According to r2SCAN, HfTaN$_3$ (R3c, rhombohedral) has a bulk elastic modulus of 250 GPa.
At the r2SCAN level, a (001) slab of K$_3$Sc$_8$S$_{12}$ (P2/m, monoclinic) shows a surface energy γ of 0.2 J/m².
At the r2SCAN level, the (10-14) surface of Ti5N4 (P-3m1) shows an electron work function of 3.0 eV.
At the HSE06 level, Na$_2$Ge$_2$O$_5$ (Ima2, orthorhombic) shows a theoretical E$_g$ (direct) of 2.16 eV and a theoretical E$_g$ (with SOC) of 2.16 eV.
According to r2SCAN+rVV10, Rh$_2$SnAs (Pmn2$_1$, orthorhombic) has a shear modulus μ of 66 GPa and a Young's modulus of 174 GPa.
At the HSE06+D3 level, HfCuSb2 (I-42d) shows a cell volume per atom of 21 A^3/atom.
At the r2SCAN+rVV10 level, Na$_6$Li$_6$MgO$_7$ (R-3, rhombohedral) shows a cell volume per atom of 13 A^3/atom.
At the r2SCAN level, Zr$_7$C$_3$O$_6$ (P-31m, trigonal) shows a magnetic moment of 0.0 Bohr magnetons per atom.